Simulation summary

HSE06 on r²SCAN+rVV10 geometries run on polar orthorhombic (Pca21) Hf0.5Zr0.5O2 with N on 3.12% of the anion sites and compensating vacancies on 1.56% of the O sites, clamped to the polar phase's (111) plane at 0% biaxial strain, in its own lowest orientation, one quasi-random Hf16Zr16O61N2 cell (remark: not checked against measurements) finished: theoretical VBM–CBM gap (counting any defect levels) = 4.6 eV
DD-r²SCAN run on wurtzite beryllia, boron-on-beryllium substitution, μ_tot(q = -2) = 1 μB, μ_tot(q = -3) = 0 μB, q = -3 in a metastable atomic configuration (remark: it has rearranged away from the named sites; one charge is never the lowest (negative U); such values missed their lab check) finished: lattice relaxation energy in charge state -2, starting from the relaxed structure of charge state -3 = 2.48 eV, electron–phonon coupling strength (Huang–Rhys factor) in charge state -2, from the geometry of charge state -3 = 41, ħΩ (charge -2, -2/-3 configuration coordinate) = 55 meV, lattice relaxation energy in charge state -3, starting from the relaxed structure of charge state -2 = 2.02 eV, electron–phonon coupling strength (Huang–Rhys factor) in charge state -3, from the geometry of charge state -2 = 36, ħΩ (charge -3, -2/-3 configuration coordinate) = 49 meV
r²SCAN on r²SCAN+rVV10 geometries run on adsorbate-free Ir (111) facet, surface Ir atom (bonded to 9 Ir, and to Cl of the adsorbate; level with the adsorbate-free surface's top heavy atom; one of 6 alike) beside the adsorbed product of the step MoCl4* → MoCl3* + Cl* (earlier: MoCl5 dissociates at its bond to Cl), adsorbed at a surface density of 0.98 × 10¹⁴ per cm² (remark: the product may have lower forms) finished: net Bader charge of the iridium atom in the ground state = 0.09 e, Bader atomic charge q(Ir) in the core-hole final state, hole charge counted = -0.08 e, spread of the Ir 4f7/2 initial-state shifts across like atoms (highest minus lowest) = 0.24 eV
HSE06-D3(BJ)//r²SCAN+rVV10 with a ωB97M-V cluster correction run on OH-terminated amorphous SiO₂ (4.1 OH nm⁻²), etch step (*O)3SiF + HF(g) + MeOH(g) → (*O)2SiF2 + *OH + CH3OH(g) (HF breaking the Si-O back bond, with MeOH as the proton's relay), Si site, starting coordination 1 F (1.58 Å) + 3 O (1.60, 1.61, 1.63 Å), rupture of the 1.63 Å bond, lateral cell area 1.45 nm² (remark: r2SCAN+rVV10 missed its lab check on barriers; one patch of a glass that a learned potential made; one site of one small amorphous model; the reference surface relaxed to a lower form; the surface is metastable, as it has a lower form) finished: intrinsic activation barrier (referenced to the adsorbed reactants) = 0.68 eV, TS energy relative to isolated reactants = -0.55 eV, backward activation energy Ea,b (adsorbed products as reference) = 1.45 eV, overall Ea (max. rise from any state to a later one, incl. desorption) = 0.71 eV
r²SCAN+rVV10 run on 6-cation-layer unsupported (101) slab of anatase TiO₂ (space group I41/amd), 2×1 in-plane supercell, bare slab, 1 Ta replacing Ti plus 1 N replacing O in a 39 Å² cell, dopants one cation layer below the surface (remark: not checked against measurements; the k-mesh can miss a band edge) finished: IE (dopant-side face) = 7.70 eV, IE (face away from the dopants) = 7.42 eV, EEA at the dopant-side face = 5.34 eV, surface electron affinity on the side of the slab furthest from the dopant atoms = 5.05 eV, theoretical VBM–CBM gap (counting any surface states) = 2.4 eV
DFT-PBEsol run on bare (0001)-oriented Ru, band of the antisymmetric Ru-O stretch of O bonded to C and three Ru (mixed with the skeletal bend at Ru bonded to O and 9 Ru; 2 modes per cell) at the reacting site before the step OMe* → O* + CH3* (earlier: OMe is adsorbed alone), computational cell 1.0 nm² in area (remark: such values missed their lab check in r2SCAN+rVV10) finished: intensity-weighted band center in the harmonic approximation = 330 cm-1
DFT (r2SCAN) run on Cu₃Sn in #59, D0a, b < c < a, (001)[010] shear, other stress components relaxed finished: Cauchy shear stress τ under 14% shear deformation = 5.43 GPa, Cauchy shear stress τ under 17.5% shear deformation = -0.63 GPa
transition-state theory with Eckart tunneling on ωB97M-V//ωB97X-D3(BJ) run on protonolysis reaction SiClI₂CH₃(g) + HI(g) → SiClI₃(g) + CH₄(g) (remark: this method missed its lab check on rates) finished: common logarithm of the limiting high-pressure reaction probability per collision at 100 °C = -35.1, common logarithm of the limiting high-pressure reaction probability per collision at 200 °C = -28.7, common logarithm of the limiting high-pressure reaction probability per collision at 300 °C = -24.5, common logarithm of the limiting high-pressure reaction probability per collision at 400 °C = -21.6